Crystal; Space group; Theory; Valence-band separation Ev1 − Ev2 [eV]
monoclinic Rb2WO2F4; C2/m, No. 12; r²SCAN; 0.32